compound & space group & theory & theoretical band gap [eV] \\
\hline
Mg4S5O3 & R3 & hybrid DFT (HSE06) & 3.23 \\